r2SCAN gives the germanium–zirconium complex (GeAl–ZrAl) in wurtzite AlN in P6₃mc, No. 186 (charge 0) (remark: such values missed their lab check, which had only other elements) an initial-state Al 2p core-level binding-energy shift relative to the perfect crystal, averaged over 2 atoms 2.8 Å from the defect center of 0.17 eV, a ΔE_B(Al 2p) w.r.t. perfect bulk (initial-state approx., 1 atom, 2.9 Å from defect center) of -0.27 eV, an initial-state Al 2p core-level binding-energy shift relative to the perfect crystal, averaged over 2 atoms 3.4 Å from the defect center of 0.20 eV, a ΔE_B(Al 2p) w.r.t. perfect bulk (initial-state approx., 1 atom, 3.7 Å from defect center) of -0.08 eV and a ΔE_B(Al 2p) w.r.t. perfect bulk (initial-state approx., 1 atom, 3.9 Å from defect center) of -0.09 eV.

r2SCAN gives Si on Al's site next to a vacancy of As in zinc-blende AlAs in F-43m (charge 0) (remark: such values missed their lab check, which had only other elements; one k-point can split like atoms by about 0.3 eV) an initial-state Al 2p core-level binding-energy shift relative to the perfect crystal, averaged over 3 atoms 2.8 Å from the defect center of 0.49 eV and an initial-state Al 2p core-level binding-energy shift relative to the perfect crystal, averaged over 3 atoms 4.2 Å from the defect center of -0.01 eV.